[OFR2] ZnPd₂Ag (space group Fm3̄m): ΔEf = -0.30 eV/atom
[r2SCAN] BaCoO₂ (space group Cmme) (remark: doubtful: it includes the strain energy of another functional's geometry): ΔEf = -1.99 eV/atom
[r2SCAN] Mo3Mn2 (space group P4/mmm) (remark: doubtful): N(E) within ~0.2 eV of EF = 0.951 states/eV per atom, spin polarisation of the electronic states near the Fermi level = 42.03 %, largest local magnetic moment (spin contribution) = 2.921 μ_B
[BEEF-vdW] La₂HfRh₄Sn₃ (space group P4̄m2): N(E) within ~0.2 eV of EF = 0.664 states/eV per atom
[AM05] PdIn₂F₅ (space group P4/mmm), +2% biaxial strain in the (001) plane, other dimensions held: N(E) within ~0.2 eV of EF = 0.065 states/eV per atom
[PBEsol] RbCuFeTe₂ (space group I4̄m2) (remark: not the ground state): computed energy band gap = 0.00 eV
[HSE12] epsilon-Bi₂O₃ (space group Pccn), -2.4% biaxial strain in the (001) plane: computed energy band gap = 3.44 eV [lab value: unstrained Bi2O3 (P21/c): band gap = 2.8 eV (approximate)]
[PBEsol] LiBa₂O₆Br (space group Fm3̄m): ρ = 5.917 g/cc, nearest-neighbor distance averaged over all atoms = 2.057 Å, unit cell dimension a = 8.008 Å, average nearest-neighbor distance at the 6-coordinate Li site = 2.189 Å
[rSCAN] SrTa₂Nb₂O₁₁ (space group Cm) (remark: doubtful: it includes the strain energy of another functional's geometry): ΔEf = -3.00 eV/atom
[LDA (VWN)] α-BeBr₂: computed minimum direct band gap = 5.108 eV
[rev-vdW-DF2] 1T-TiS₂, +1.5% shear strain between [1-100] and [11-20]: N(E) within ~0.2 eV of EF = 0.180 states/eV per atom, avg. Fermi velocity vF = 2.932 10⁵ m/s, E_strained − E_unstrained = 0.745 meV/atom, τ = 0.854 GPa
[PBEsol] Pb₃Ge₅Se₂Te₆ (space group Cm), +1% uniaxial strain along [100], other dimensions held (remark: doubtful: the gap is so narrow that the bands may be inverted): hole effective mass (harmonic mean over directions) = 0.122 mₑ